triclinic ScPS4 (space group P-1, triclinic), freestanding sheet, 1 layer by HSE06+D3 => cleavage energy 0.2 J m-2
monoclinic In2ZrSe3 (space group P21/m, monoclinic), freestanding sheet, 1 layer by rVV10 => cleavage energy 0.5 J m-2
In4Se3S (space group P2/m), sheet, 2 layers by PET-OMAD-S+D3(BJ) (machine-learned potential) => cleavage energy 0.5 J m-2
monoclinic ZrSn2S5Se (space group Cm, monoclinic), freestanding sheet, 1 layer by HSE06+D3 => cleavage energy 0.2 J m-2
rhombohedral SbAt3 (space group R-3, rhombohedral), freestanding sheet, 3 layers by rVV10 => cleavage energy 0.3 J m-2
In2Sb2Se3Te3 (space group C2/m), sheet, 1 layer by rVV10 (remark: doubtful: the cells may differ in a second way, such as a distortion that only some of them made, so their differences needn't come from the stated change) => cleavage energy 0.4 J m-2
rhombohedral ScIn2Se4 (space group R-3m, rhombohedral), freestanding sheet, 2 layers by rev-vdW-DF2 => cleavage energy 0.3 J m-2
Ga6Te4SeS (space group Cm), sheet, 1 layer by MACE-MPA-0+D3(BJ) (machine-learned potential) => cleavage energy 0.3 J m-2
monoclinic LiAlP2S6 (space group C2/c, monoclinic), freestanding sheet, 1 layer by r²SCAN+D3(BJ) => cleavage energy 0.3 J m-2
Sb4SeTe5 (space group P2/m), sheet, 1 layer by r²SCAN+D3(BJ) => cleavage energy 0.3 J m-2
monoclinic Mg2NiBr6 (space group C2/m, monoclinic), freestanding sheet, 1 layer by HSE06+D3 => cleavage energy 0.2 J m-2
AgAuCl4 (space group C2/c), sheet, 1 layer by HSE06+D3 => cleavage energy 0.2 J m-2
PtS2 (space group Pbca), sheet, 2 layers by r²SCAN+rVV10 => cleavage energy 0.4 J m-2
trigonal TiP2O6F2 (space group P-3, trigonal), freestanding sheet, 1 layer by SevenNet-l3i5+D3(BJ) (machine-learned potential) => cleavage energy 0.3 J m-2
orthorhombic SiAs2, freestanding sheet, 3 layers by HSE06+D3 => cleavage energy 0.3 J m-2
Cu2Sb2Se5 (space group C2/m), sheet, 2 layers by r²SCAN+D3(BJ) => cleavage energy 0.4 J m-2
monoclinic WO2Cl2 (space group Cc, monoclinic), freestanding sheet, 1 layer by r²SCAN+rVV10 => cleavage energy 0.2 J m-2
monoclinic AsSBr (space group P21/m, monoclinic), freestanding sheet, 1 layer by r²SCAN+D3(BJ) => cleavage energy 0.2 J m-2
monoclinic HfTi2VSe8 (space group P2/m, monoclinic), freestanding sheet, 1 layer by rVV10 => cleavage energy 0.4 J m-2
rhombohedral MnS2 (space group R-3m, rhombohedral), freestanding sheet, 4 layers by r²SCAN+rVV10 => cleavage energy 0.2 J m-2
rhombohedral CBiO3 (space group R-3m, rhombohedral), freestanding sheet, 2 layers by r²SCAN+D3(BJ) => cleavage energy 0.4 J m-2
Ge4SSe2Te (space group Pm), sheet, 2 layers by rVV10 => cleavage energy 0.5 J m-2
monoclinic Mo2ReS5Te (space group Cm, monoclinic), freestanding sheet, 1 layer by rVV10 => cleavage energy 0.5 J m-2
trigonal Al2Si2P3Br3 (space group P31m, trigonal), freestanding sheet, 2 layers by PET-OMAD-S+D3(BJ) (machine-learned potential) => cleavage energy 0.4 J m-2